hybrid DFT (HSE06) gives N on the O site complexed with an O-site vacancy in alpha-quartz SiO2 in P3221, no. 154 (lowest-energy structure on the migration pathway) (remark: a rival form or path lies close; not checked against measurements) a lowest principal value of the force dipole tensor at defect charge q = -1, Fermi level at the top of the valence band (positive when it dilates the crystal) of -6.0 eV, a middle of the three eigenvalues of the elastic dipole P, charge state q = -1, Fermi level pinned at the VBM, P > 0 for expansion of -0.2 eV and a maximum principal elastic dipole, charge -1, E_F − E_VBM = 0 (positive for expansion) of 4.5 eV.
DFT (r2SCAN) predicts that an O atom (bonded to 2 In and 1 Ga at 1.81 to 2.22 Å) in a-InGaZnO4 (low density, 4.75 g/cc) (defect-free quenched configuration #8) (remark: such values missed their lab check; a learned potential made the glass; the sign means little, as η is near 1) has a ¹⁷O quadrupole coupling constant (C_Q) of -5.33 MHz and an EFG asymmetry parameter η of 0.94.
HSE06-D3(BJ)//r2SCAN+rVV10 gives the reaction SiCl3* → SiCl2* + Cl* (decomposition of an adsorbed fragment; the group's Cl moves to a surface Si atom that is two bonds from its site, and its Si atom bonds to a surface Si atom that is two bonds from its site) at the two atoms of one dimer (Si-SiCl3 and Si-Cl) on otherwise bare Si(001)-(2×1) (in-plane supercell area 2.36 nm²) (remark: r2SCAN+rVV10 missed its lab check on barriers; a state with two lone dangling bonds may have a lower, spin-polarized form) an activation barrier of 0.92 eV and a barrier for the reverse reaction of 1.48 eV.
r2SCAN on r2SCAN+rVV10 geometries gives an O atom (in OH; bonded to H, and to 2 Mo of the surface) of reacted MeSO3H (split into CH3OS (on Mo), O (on Mo) and OH (on Mo)) on pristine molybdenum (110) substrate (surface coverage 0.89 nm⁻²) (remark: other products may be lower) a net Bader charge of the oxygen atom in the ground state of -1.26 e, a Bader charge of O with the core hole (hole charge included) of -0.85 e and a number of electrons gained by the adsorbate on core-hole formation from Bader analysis, which overestimates the charge transfer of 0.50.